* bismuth monotelluride(0001) slab (R-3m, No. 166): r2SCAN meta-GGA work function 5.30 eV